Computed values

F impurity in the coherent twin boundary (Σ3 [11̄0](111) symmetric tilt) of FCC Al, substituting for Al, 2.89 solute atoms per nm² by LAK + Landauer transport (remark: the same calculation in r2SCAN missed its lab check on pure metals' clean boundaries; the solute hardly binds there; the solute's site lies off the boundary plane; may not be converged) => change in specific resistance relative to the clean grain boundary 0.209 fΩ m², areal resistance 0.344 fΩ m², average probability of electron reflection 32.0 %, conductance per area from the Landauer formula 0.9327 ×10¹⁵ S/m²
Be at the Cu(111)/TiN(111) coincidence interface with N-terminated TiN, one solute atom per 0.66 nm², matched at 4:3 surface cells, rotated by 30°, TiN strained by -2.4% and -2.4% by r2SCAN (remark: this method missed its lab check; an idealized interface, with no sites tried inside the TiN) => Rice-Wang change in cleavage work per impurity atom (negative when embrittling), impurity left on the Cu side of the cleaved interface 0.92 eV, change in work of separation per unit area (solute on the Cu fracture surface) 0.22 J m⁻²
monoclinic ZrO₂ (P21/c) alloyed with Si and Ti at 3.12% and 3.12% of the metal sites, respectively, stress-free, one quasi-random Zr30SiTiO64 cell by r2SCAN => εr^S (static, mean) 20.5, ε_min^S (static, smallest principal value) 16.8, intermediate principal clamped static permittivity ε^S 21.1, largest principal static dielectric constant at fixed strain 23.5
isolated slab with 6 metal-atom layers built from bulk antipolar Pbca Hf₀.₅Zr₀.₅O₂ in the (001) orientation, indexed on a 10.0 × 5.2 × 5.1 Å cell, Hf and Zr in alternate planes, bare, doped with 1 Ge for Hf per 53 Å² cell, dopants in the outermost cation layer by r²SCAN+rVV10 (remark: not checked against measurements) => Ge dopant formation energy with rutile GeO₂ as source and monoclinic HfO₂ as sink -0.108 eV per Ge, change in vacuum-level offset upon doping (face nearer the dopants minus far face) 0.22 eV
the gas-phase protolysis GeClF3 + HF → GeF4 + HCl by PBE0-D3(BJ)//ωB97X-D3(BJ) (remark: the same calculation in ωB97M-V missed its lab check on activation energies) => singlet TS enthalpy relative to isolated reactants (T = 298 K) 84.5 kJ mol⁻¹
amorphous In-Ga-Zn oxide (In:Ga:Zn = 5:1:3), In atom (bonded to 5 O at 2.02 to 2.34 Å), defect-free, quenched sample 5 by r²SCAN with semicore states (remark: such values missed their lab check, which had only other elements; a learned potential made the glass) => C_Q (e²qQ/h) of ¹¹⁵In -356 MHz
amorphous Ga-Zn mixed oxide with a molar Ga-to-Zn ratio of 5:1, O atom (neighbours Ga at 1.86 Å (which has 4 O), Ga at 1.87 Å (4 O), Zn at 1.97 Å (4 O); 2.23 Å from the defect) at an O vacancy (charge +2; the missing O was bonded to 2 Ga and 1 Zn; nearest metals Ga at 2.0 Å, Zn at 2.4 Å, Ga at 2.9 Å, Ga at 3.0 Å and Ga at 3.1 Å), 1 eV broadening, energy scale calibrated to ZnO's measured peak by r²SCAN with a full core hole (remark: such values missed their lab check; a learned potential made the glass; includes a lasting rearrangement of the glass) => oxygen K-edge XAS onset (0.25 Mb cross-section threshold) 532.91 eV, spectral centroid Ec of the oxygen K-edge absorption in the range 528 to 548 eV 538.56 eV, position of the 1st of 2 absorption peaks at the O K edge 534.3 eV, E_peak (O K-edge XAS, 2nd of 2 peaks) 536.7 eV
cubic carbon (C) (space group Fd3̄m, no. 227), nitrogen–sulfur complex (N_C–S_C), charge +2, spin 1/2, about C3v symmetry by r²SCAN on HSE06 geometries => total spin-up minus spin-down population of the C atoms 0.19 electrons, total spin-up minus spin-down population of the N atoms 0.45 electrons, total spin-up minus spin-down population of the S atoms 0.37 electrons
ZB gallium(III) arsenide, substitutional gold on the gallium site (Au_Ga), charge +1, spin 3/2, about C3v symmetry, nucleus: As with 4 Ga at 2.45 to 2.46 Å, 6.19 Å from the atom with the most spin, mean of 6 alike by PBEsol on HSE06 geometries (remark: the ground state is unsure; not a gapped ground state in this method; the isotropic part lacks core polarization; in a test radical the isotropic part was over 25% off the all-electron value) => A_iso(⁷⁵As) 3.99 MHz, ⁷⁵As anisotropic hyperfine constant b (A∥ = a + 2b) 5.00 MHz
the reaction SiH4* → SiH3* + H* on Si-terminated tetragonal WSi2(112) precovered with 8.0 Cl per nm², 1.24 nm² cell by harmonic transition-state theory on optB88-vdW//rev-vdW-DF2 (remark: the same calculation in rev-vdW-DF2 missed its lab check on clean surfaces' barriers; the layer has a lower arrangement that the search missed; the surface itself rearranges; counts from the reactant's rearranged layer; may include a further rebuilding of the surface) => log10 of the reactive uptake coefficient at 300 °C, excluding site blocking by the layer -15.6
amorphous Si₄₀O₇₀ cell representing SiOₓ at x = 1.75, reaction Si-Si + HBr → Si-Br + H-Si of one molecule with one Si-Si bond, at one 2.37 Å bond picked for a low transition state, with the attacked Si bonded to 3 O and 1 Si, and the leaving Si to 3 O and 1 Si at angles of 107°, 110° and 112° to the bond by r²SCAN+rVV10 (remark: this method missed its lab check on reaction energies; the glass is a bond-switching model) => energy of reaction from the separated gas molecule and glass, negative when energetically favored -0.91 eV
gaseous SnClBr2, name: dibromochlorotin by binary-encounter-Bethe (BEB) theory on Hartree-Fock orbitals with an ωB97M-V threshold (remark: this method missed its lab check) => maximum total ionisation cross section by electron impact 14.2 Å²